{"formula": "V_O–N complex (2 N in place of 2 O next to the vacancy) near the a-SiO2/a-InGaZnO4 interface in model 2", "case": "0.4 Å into the amorphous SiO2 from interface 1", "xc": "DFT (r2SCAN)", "remark": "one site in one model; one charge is only metastable; the same calculation in HSE06 missed its lab check", "(-1/-2) charge transition level above the a-InGaZnO4 VBM [eV]": 1.96}
{"formula": "a-Al2O3/a-InGaZnO4 interface with a nearby oxygen vacancy", "case": "1.6 Å into the amorphous InGaZnO4 from interface 2", "xc": "TASK", "remark": "one site in one model; the glass itself may hold the carrier; includes a wider rearrangement of the stack; a lower structure may be missing; the same calculation in HSE06 missed its lab check", "(+2/0) charge transition level above the a-InGaZnO4 VBM [eV]": 2.08}
{"formula": "a-HfO2/a-InGaZnO4 interface with a nearby oxygen vacancy", "case": "6.5 Å into the amorphous InGaZnO4 from interface 2, at a site bonded to 1 Ga + 1 In + 1 Zn", "xc": "HISS", "remark": "one site in one model; the glass itself may hold the carrier; a nearby site is lower; a lower state of another sort isn't counted; a lower structure may be missing; the same calculation in HSE06 missed its lab check", "(+2/0) charge transition level above the a-InGaZnO4 VBM [eV]": 2.83}